DFT results

formula; system; method; remark; stable charge with the Fermi level at the VBM of amorphous La2O3 [e]; stable charge with the Fermi level at the CBM of amorphous La2O3 [e]
O vacancy decorated with NH near the interface of amorphous La₂O₃ on amorphous SiO₂; 0.5 Å into the a-La₂O₃ from interface 1; DFT-r2SCAN; "one site in one model; shallow levels aren't counted; the passivant doesn't stay bonded at the defect; includes a wider rearrangement of the stack; its depth differs with its charge"; 5; -2
an O vacancy with added N near the interface of amorphous La2O3 on amorphous HfO2; 0.5 Å into the amorphous HfO2 from interface 1; TASK; "one site in one model; shallow levels aren't counted; includes a wider rearrangement of the stack; a more oxidized form may be more stable"; 5; -1